Formula	Space group	Case	Functional	Remark	Result
aqueous-phase ligand exchange [Ni(H2O)6]²⁺ + CH3S⁻ → [Ni(CH3S)(H2O)5]⁺ + H2O	-	ligand, in any protonation state: methanethiolate	ωB97M-V/C-PCM//B3LYP-D4 with no outer waters	the same calculation in ωB97M-V/SMD missed its lab check	binding constant expressed as log10 K at 25 °C 12.4
isolated Be⁰–Rh⁰ atom pair	-	positive sign corresponds to δ+ on Rh, lowest electronic state obtained	scalar-relativistic r²SCAN	-	electric dipole moment at an internuclear distance of 0.125 Å -0.67 D; electric dipole moment at an internuclear distance of 0.15 Å -0.71 D; electric dipole moment at an internuclear distance of 0.2 Å -0.68 D; electric dipole moment at an internuclear distance of 0.25 Å -0.47 D; electric dipole moment at an internuclear distance of 0.3 Å -0.32 D; electric dipole moment at an internuclear distance of 0.35 Å -0.38 D
H interstitial in amorphous In-Ga-Zn-O (In:Ga:Zn = 4:1:1)	-	model 1 (174 atoms/cell), Fermi level at E_C, reservoir ½H2	DFT-r2SCAN	a learned potential made the glass; not checked against measurements	E_form (q = +1, most stable site) -1.76 eV; formation energy of the charge -1 defect at its most stable site, with only hydrides counted in the -1 state 1.21 eV
gas-phase dissociative ionization e⁻ + nBuOH → CH3CH2CH2CH2O⁺ (rearranged) + H + 2 e⁻	-	parent molecule: 1-butanol	ωB97M-V//ωB97X-D3(BJ)	-	minimum energy thermochemically required for the reaction at 0 K 10.36 eV
restructured a-Al2O3 with F after substituting 2 F for each of 5.4 O atoms per nm²	-	1.11 nm² slab cell	r²SCAN+rVV10	a rebuilt layer, which a real surface needn't reach; one patch of a glass that a learned potential made	mean QTAIM (Bader) atomic charge in the starting surface, surface Al subsequently bonded to 1 added F 2.59 e; average Bader charge on surface Al atoms with 1 added F, after surface modification 2.60 e; pre-modification mean length of intact back-bonds to F and O at surface Al sites that receive 1 added F 1.790 angstrom; modified-surface average length of uncleaved back bonds to fluorine and oxygen, for surface aluminum bound to 1 of the introduced fluorine atoms 1.810 angstrom
clean C54-TiSi2(001) slab	-	Co atom (bonded to 7 C, and to Si and Ti of the surface) of intact adsorbed CoCp(CO)2, θ = 0.64 nm⁻²	PBEsol ΔSCF on r²SCAN+rVV10 geometries	its lab check passed, but had no case like this; the thin slab distorts; the surface is metastable, as it has a lower form; its calibration, in a metal, may not carry over; at best metastable, as a reacted form is lower; a bond of the surface opens; less sure for a transition metal in a compound	Co 2p3/2 XPS peak position on a Fermi-referenced binding-energy scale calibrated with one measured line 779.39 eV
HCO* → CO* + H* on Rh(111) at a CO precoverage of 6.0 nm⁻²	-	slab cell with a surface area of 1.01 nm²	optB88-vdW//rev-vdW-DF2	not checked against measurements	reaction energy with each species adsorbed separately -0.83 eV
gaseous [AlMe2Cl]2	-	name: chlorodimethylaluminium dimer	ωB97M-V//ωB97X-D3(BJ)	-	C 2p component of the MO emptied upon vertical ionization 70 %; Cl 3p component of the MO emptied upon vertical ionization 14 %; C 2s component of the MO emptied upon vertical ionization 5 %; H 1s component of the MO emptied upon vertical ionization 5 %; RMS radius of the vertically ionized orbital 2.9 angstrom
gold	Fm-3m, no. 225	substitutional tantalum dopant	RPBE	the same calculation in PBEsol missed its lab check	trace of the relaxation volume tensor -0.4 Å3; biaxial strain coefficient of the formation energy, (111) plane, tensile strain positive 2 meV/%; dE_f/dε (uniaxial stress ∥ [100], tensile ε > 0) 0 meV/%
interstitial H in amorphous In-Ga oxide (In:Ga = 1:5)	-	180-atom sample no. 6	DD-PBE0 + transition-state theory with r²SCAN prefactors	a learned potential made the glass; the activation energy is too high, to judge by measurements	trap-limited defect diffusivity at 100 °C as log10(D in cm²/s), E_F at the CBM, trapping in charge state -1 -23.5; trap-limited defect diffusivity at 200 °C as log10(D in cm²/s), E_F at the CBM, trapping in charge state -1 -18.8; trap-limited defect diffusivity at 300 °C as log10(D in cm²/s), E_F at the CBM, trapping in charge state -1 -15.7; trap-limited defect diffusivity at 400 °C as log10(D in cm²/s), E_F at the CBM, trapping in charge state -1 -13.5
O adlayer on IrSi(011) with Si termination, indexed with b < a < c	-	slab cell with a surface area of 1.57 nm²	optB88-vdW//rev-vdW-DF2	not checked against measurements; the surface itself rearranges	mean energy of formation per adsorbate from O2(g) at 7.6 per nm² -2.64 eV; mean energy of formation per adsorbate from O2(g) at 10.2 per nm² -2.57 eV
gas-phase reaction NH2Br → NHBr + H	-	-	a collision-limit estimate on r²SCAN-D4//PBE0-D3(BJ)	not checked against measurements	upper bound on log10(k∞/s⁻¹) at 200 °C -24.0; upper bound on log10(k∞/s⁻¹) at 300 °C -16.8; upper bound on log10(k∞/s⁻¹) at 400 °C -11.8
reaction Al(CH3)3(g) + SiH4(g) → Al(SiH3)(CH3)2(g) + CH4(g)	-	-	PBE0-D3(BJ)//ωB97X-D3(BJ)	not checked against measurements	H(products) − H(reactants) at 298 K -13.1 kJ mol⁻¹
hexagonal cadmium(II) selenide	-	tantalum atom occupying a cadmium lattice site	DD-RSH-CAM	spin-orbit coupling matters here, and is left out; less sure for a partly filled d or f shell	charge-state transition level (3+/2+) referenced to the VBM 0.80 eV; charge-state transition level (3+/2+) under the CBM 1.30 eV; charge-state transition level (2+/+) referenced to the VBM 1.21 eV; charge-state transition level (2+/+) under the CBM 0.89 eV
N replacing a host O atom at the 180° domain wall lying in the (11-20) plane of ferroelectric LiNbO3 (R3c)	-	for the Y wall, with a charge--1 defect at (0.625, 0.875, 0.25) in rhombohedral coordinates of the non-polar parent and a wall defect density of 1 per 82 Å²	PBEsol on r²SCAN+rVV10 geometries	not checked against measurements	clean-wall barrier for an equal wall area 0.172 eV
clean (100) surface of TiN	-	N atom (bonded to 2 H and C, and to Ti of the surface) of intact adsorbed BuNH2, θ = 0.86 nm⁻²	PBEsol ΔSCF on r²SCAN+rVV10 geometries	its lab check passed, but had no case like this; the hole is probably overscreened in this small cell	N 1s XPS peak position on a Fermi-referenced binding-energy scale calibrated with one measured line 400.70 eV; XPS chemical shift of N 1s from the substrate component 3.26 eV
Ca2Ge2Ni3	Pmma, no. 51	r2SCAN-optimized geometry with lattice parameters b < c < a	DFT-HSE06	-	specific Sharvin conductance, (001) plane 0.127 ×10¹⁵ S/m²; specific Sharvin conductance, (100) plane 0.365 ×10¹⁵ S/m²; specific Sharvin conductance, (010) plane 0.478 ×10¹⁵ S/m²; specific Sharvin conductance, (110) plane 0.469 ×10¹⁵ S/m²; specific Sharvin conductance, (101) plane 0.270 ×10¹⁵ S/m²; specific Sharvin conductance, (011) plane 0.424 ×10¹⁵ S/m²
non-crystalline Al2O3 on the (-201) plane of beta-phase Ga2O3	-	O atom (bonded to 3 Al at 1.76 to 2.08 Å; 4.8 Å from the defect's centre; 3.5 Å into the amorphous Al2O3 from the interface) at an O vacancy (charge 0; 5.4 Å into the amorphous Al2O3 from the interface) in a stack	PBEsol ΔSCF on HSE06 geometries	atoms' shifts narrowly missed their lab check; one small model of the interface; the glass has partly ordered; includes this model's interface dipole	core-level O 1s binding-energy shift (relative to the mean line inside the β-Ga2O3 without the defect) -0.17 eV; initial-state part of the O 1s shift (relative to the mean line inside the β-Ga2O3 without the defect) -1.03 eV; final-state (screening) part of the O 1s shift (relative to the mean line inside the β-Ga2O3 without the defect) 0.86 eV
the gas-phase dissociation Hacac → CH3C(OH)CHCO + CH3	-	parent molecule: acetylacetone (enol)	r²SCAN-D4//ωB97X-D3(BJ)	not checked against measurements	BDE(0 K) 3.54 eV
subsurface boron occupying an interstitial position in Al(111)	-	B in its lowest-energy position at 2.15–4.3 Å depth, 2.0 atoms nm⁻²	BEEF-vdW on rescaled rev-vdW-DF2 geometries	the same calculation in rev-vdW-DF2 missed its lab check on pure metals	energy change on absorbing one boron atom from BH3 gas, leaving 3/2 H2 in the gas phase (negative if energy is released) 0.30 eV
amorphous TiO2 with 4.1 OH per nm²	-	reaction [C5H7O2]* + HfCl4 → Cl* + [C5H7O2]HfCl3* at a full inhibitor layer of acetylacetone (enol) (bound by Hacac + OH* → C5H7O2* + H2O; 2.0 per nm²), less one molecule per cell,, 1.46 nm² cell	ωB97M-V//r²SCAN+rVV10	not checked against measurements; one patch of a glass that a learned potential made	ΔE_rxn (separated reactants → adsorbed products) -1.40 eV
amorphous In-Ga-O with In:Ga = 1:1	-	O atom (bonded to 4 In; 2.96 Å from the defect) at interstitial H (charge +1; as a hydroxyl; nearest metals In at 2.7 Å, In at 2.7 Å, In at 2.9 Å, Ga at 2.9 Å and In at 3.0 Å)	LAK on r²SCAN geometries	such values missed their lab check; a learned potential made the glass	C_Q(¹⁷O) 1.23 MHz
clean p(2×2)-reconstructed Si(100) surface with asymmetric (buckled) dimers after uptake of 5.1 F atoms/nm²	-	reaction F(g) → F(surface), 1.18 nm² slab cell	rev-vdW-DF2//r²SCAN+rVV10	r2SCAN+rVV10 missed its lab check on metals	integral reaction energy at this coverage, averaged from zero coverage -5.77 eV
gas-phase dissociative ionization e⁻ + Al(iPr)2 → Al(iPr) + iPr⁺ + 2 e⁻	-	-	B2GP-PLYP-D3(BJ)//ωB97X-D3(BJ)	not checked against measurements	minimum energy thermochemically required for the reaction at 0 K 8.77 eV
Ru(0001) (clean surface)	-	reaction Hf(OtBu)4 → C16H35HfO4* + H* (by C-H scission; Hf(OtBu)4 = tetrakis(tert-butoxo)hafnium) at a full inhibitor layer of butanal (bound by butanal → C4H7O* + ½ H2; 3.8 per nm²), in-plane cell area 1.57 nm²	rev-vdW-DF2//r²SCAN+rVV10	not checked against measurements; the inhibitors move aside, over an unknown barrier	apparent activation energy relative to the separated reactants 1.00 eV; E_TS − E_IS, with the adsorbed state as initial state (IS) 1.92 eV; E_TS(inhibited) − E_TS(uninhibited), each at its best site 2.55 eV; ΔE_rxn (separated reactants → adsorbed products) 0.94 eV
C2H5 adsorbed on Al-terminated θ-CuAl2(001) precovered with 4.1 C2H5 per nm²	-	1.46 nm² cell	RPBE//rev-vdW-DF2	the same calculation in rev-vdW-DF2 missed its lab check on clean surfaces; the surface itself rearranges	ΔE_f [CH4(g)/H2(g) reference] 1.83 eV; ΔΔE_ads vs. clean surface (positive = weaker binding) 0.47 eV
ordered Hf0.5Zr0.5O2	P2_1, no. 4	phosphorus atom occupying an oxygen lattice site, ordered alloy, 2a site coordinated by 2 Zr, 1 Hf and 1 O at an average distance of 2.21 Å	r²SCAN with HSE06 band edges	such peaks were too low in GaN; this method missed its lab check on levels	photoluminescence peak energy for radiative recombination of a valence-band hole with the defect in charge state -1 2.23 eV
wurtzite gallium mononitride	P6_3mc, no. 186	silver atom occupying a gallium lattice site, total magnetization (μB): 3 for q = +1, 2 for q = 0	HISS	this method missed its lab check	charge-state transition level (+/0) referenced to the VBM 0.97 eV; donor ionization energy (+/0) 3.09 eV
Al at the Σ5 symmetric tilt grain boundary with [001] tilt axis and (210) GB plane in bcc Mo	-	area per solute atom of 0.89 nm²	DFT-r2SCAN	not checked against measurements	ΔE_seg,FS from substitutional bulk Mo, minimum-energy site on either fracture surface, negative if bound -1.24 eV
bare AlN(10-10)	-	surface Al atom (bonded to 4 N; 0.8 Å below the surface's top heavy atom; one of 6 alike)	r²SCAN on r²SCAN+rVV10 geometries	-	ground-state QTAIM charge of Al 2.40 e; Bader atomic charge q(Al) in the core-hole final state, hole charge counted 2.71 e
PtCl2* dissociation to PtCl* + Cl* on Si-terminated PtSi(011) (cell axes ordered b < a < c)	-	-	RPBE//rev-vdW-DF2	this method puts whole depositions too far uphill	reaction energy with each species adsorbed separately -0.72 eV
thermal ALD of CoSi on Co/Si-terminated CoSi(100) from CoCl2, then SiH4, then H2	-	doses: 10 Pa for 2 s then 100 Pa for 10 s then 100 Pa for 10 s, with 5 s purges	a mean-field microkinetic model on r²SCAN+rVV10//rev-vdW-DF2 (worse than guessing on published processes)	this model missed its lab check; growth from the precursor alone may be false; some by-products' volatility is assumed; the slab's lower magnetic state isn't used; self-limited growth, off the film's composition	net Co deposition per ALD cycle at 100 °C 0.30 atoms/nm²; net Si deposition per ALD cycle at 100 °C 0.60 atoms/nm²; net Co deposition per ALD cycle at 200 °C 1.1 atoms/nm²; net Si deposition per ALD cycle at 200 °C 2.1 atoms/nm²; net Co deposition per ALD cycle at 300 °C 9.1 atoms/nm²; net Si deposition per ALD cycle at 300 °C 18 atoms/nm²